NiZrF6 in Fm-3m, -0.75% biaxial strain in the (001) plane by AM05 → volume 15.8 Å³ per atom
BaSrBeAs2 in #36 by PBEsol → volume 27.8 Å³ per atom
Sb2Se2Te in R3m by rVV10 → lowest optical phonon at the zone centre (negative if imaginary) 44.24 cm⁻¹
NbSi in #63, fixed ZrSi cell by r2SCAN → density of states within about 0.2 eV of the Fermi level 0.596 states/eV per atom, mean Fermi velocity 4.810 10⁵ m/s
In5Al2P4As3 in R3m by BLYP → calculated smallest direct gap 0.441 eV
PdAu3 in #139 by r2SCAN → resistivity times mean free path, ρλ (in the basal plane) 10.37 10⁻¹⁶ Ω m², resistivity times mean free path, ρλ (along c) 10.44 10⁻¹⁶ Ω m²
Hf3MoC4 in Pmmm by LDA (remark: doubtful: it includes the strain energy of another functional's geometry) → formation energy -0.73 eV per atom
Ba3W2N6 in #139 by r2SCAN → calculated band gap 0.00 eV
SrYGa4 in I-4m2 by HSE06 → elastic constant C33 148.3 GPa, elastic constant C44 44.49 GPa, Poisson's ratio (Hill average) 0.234, longitudinal speed of sound in a polycrystal 4.584 km/s, transverse speed of sound in a polycrystal 2.702 km/s, elastic Debye temperature 313.2 K
Ni3Si in #221, uniaxial strain ∥ [110]: +2% by r2SCAN → lowest optical phonon at the zone centre (negative if imaginary) 199.3 cm⁻¹
Pb2SnSTe2 in #156 by TPSSh → calculated band gap 0.75 eV
Sn2PbGeSe8 in #10 by LDA (remark: doubtful: it includes the strain energy of another functional's geometry) → energy of mixing from Sn3GeSe8 and Pb3GeSe8 in the P2/m structure 27.31 meV/atom
La4Cu2LiZnSi4 in #44 by r2SCAN → mean distance from Li to its 3 nearest neighbours 2.505 Å
PdFeOTe in #129, uniaxial strain ∥ [110]: -1% by MACE-MPA-0 (machine-learned potential) → energy relative to the unstrained cell 1.059 meV/atom, uniaxial stress, positive in tension -1.947 GPa
ordered In0.25Ga0.25Al0.5N in #12 by r2SCAN → lattice constant a 10.02 Å, lattice constant b 2.999 Å, lattice constant c 5.233 Å, density 6.318 g/cm³, mean distance to the nearest neighbour 2.055 Å, β of the conventional cell 99.92 °
Ti5Si in Cmmm by HISS → density of states within about 0.4 eV of the Fermi level 0.603 states/eV per atom
Ti3MoCuNi in #139 by LDA (remark: doubtful: it includes the strain energy of another functional's geometry) → formation energy -0.19 eV per atom
Nb3MoRu2 in #65 by PET-OMat-S (machine-learned potential) → lowest optical phonon at the zone centre (negative if imaginary) 116.2 cm⁻¹
ScIn3 in #139 by r2SCAN → resistivity from phonons at 300 K (in the basal plane) 15.93 μΩ cm, resistivity from phonons at 300 K (along c) 13.74 μΩ cm, electron-phonon coupling constant λ 0.429, electrons' mean free path at 300 K 7.675 nm
AlGa3TiO8 in Cm by DD-PBE0+SOC → calculated smallest direct gap 5.101 eV
KAlO2 in #194 by PBEsol → lowest optical phonon at the zone centre (negative if imaginary) 94.67 cm⁻¹, mean electronic relative permittivity 3.288, long-wavelength refractive index (mean over directions) 1.813, birefringence (extraordinary less ordinary index) 0.019; vs expt.: KAlO2 (cubic, Fd-3m): refractive index 1.603 (single crystal, at 589 nm)
Ba2AlNbO6 in #225 by r2SCAN (remark: without LO-TO splitting) → highest zone-center phonon 761 cm⁻¹
PbCl4 in I-42m, at 1.5 GPa by r2SCAN+D3(BJ) (remark: without LO-TO splitting) → highest zone-center phonon 340 cm⁻¹
Ga3Al3N5As in #156 by PET-MAD-S 1.6 (machine-learned potential) → shear modulus (Hill average) 81.07 GPa, Young's modulus (Hill average) 207.7 GPa, elastic constant C11 255.6 GPa, elastic constant C12 109.2 GPa, elastic constant C13 91.49 GPa, elastic constant C33 333.2 GPa